* hydrogen-covered silicon (001) 2×1 surface, reaction SiCl4(g) + H* → SiCl3* + HCl(g) (exchange with a surface group; the two bonds swap partners) at a surface Ge atom next to Ge, 2.36 nm² cell: r2SCAN+rVV10 formed Si-Ge bond length in the final state (FS) 2.37 Å